fluorinated α-Al₂O₃(0001), θ(F) = 10.2 nm⁻², reaction Al* + 3 F* + Hacnac(g) → Al vacancy + AlF2(acnac)(g) + HF(g) (acnac = 4-iminopent-2-en-2-olate) at a top Al atom (originally bonded to 3 F and 3 O), restructured surface, 1.37 nm² supercell / ωB97M-V//r2SCAN+rVV10 (remark: r2SCAN+rVV10 missed its lab check on which materials etch; the surface has many rebuilt forms, and lower ones may exist) / overall reaction energy, normalised to the number of atoms removed: 3.58 eV